(121) Ge$_{8}$Mg$_{16}$P$_{32}$Sn$_{7}$Ti surface [I-4, no. 82] | r2SCAN meta-GGA (remark: may be polar) | γ$_{surf}$ 0.91 J m⁻²
(001) GaIr$_{6}$O$_{36}$Y$_{17}$ surface [P1, no. 1] | r2SCAN meta-GGA | γ$_{surf}$ 1.28 J m⁻²
(011) Pd$_{5}$Y$_{2}$Zn$_{5}$ surface [Pmmm, no. 47] | r2SCAN meta-GGA | γ$_{surf}$ 1.37 J m⁻²
indium monoxide (InO) [I4/mmm, no. 139], (213) surface | r2SCAN meta-GGA | γ$_{surf}$ 0.88 J m⁻²
(10-10) B$_{3}$Rh$_{7}$ surface [P6$_{3}$mc, no. 186] | r2SCAN meta-GGA | γ$_{surf}$ 2.18 J m⁻²
(100) BiCdNi surface [F-43m, no. 216], spin polarization neglected | RPBE | γ$_{surf}$ 0.64 J m⁻²
(111) N$_{2}$OZr$_{8}$ surface [C2/m, no. 12] | r2SCAN meta-GGA | γ$_{surf}$ 1.94 J m⁻²
(11-22) BiPd$_{2}$Te surface [P-6m2, no. 187] | r2SCAN meta-GGA | γ$_{surf}$ 0.58 J m⁻²
(120) Cd$_{3}$MgS$_{4}$ surface [Pmn2$_{1}$, no. 31] | r2SCAN+rVV10 | γ$_{surf}$ 0.60 J m⁻²
(101) marcasite-type osmium diphosphide surface | r2SCAN+rVV10 | γ$_{surf}$ 2.07 J m⁻²
(11-21) Ag$_{2}$Al$_{3}$Ba surface [P6/mmm, no. 191] | r2SCAN meta-GGA | γ$_{surf}$ 0.88 J m⁻²
(22-1) Ca$_{7}$Sc$_{16}$Se$_{32}$Ti surface [C2/m, no. 12] | r2SCAN meta-GGA | γ$_{surf}$ 0.42 J m⁻²
TiV3C [Pnma], (105) surface | r2SCAN meta-GGA | γ$_{surf}$ 2.74 J m⁻²
In2O(PO4) [P-1], (10-2) surface | r2SCAN meta-GGA | γ$_{surf}$ 0.66 J m⁻²
(151) InMgSc$_{3}$ surface [Cmcm, no. 63] | r2SCAN meta-GGA | γ$_{surf}$ 1.19 J m⁻²
(021) Al$_{8}$Ca$_{8}$O$_{19}$ surface [Cm, no. 8] | r2SCAN meta-GGA (remark: may be polar) | γ$_{surf}$ 1.54 J m⁻²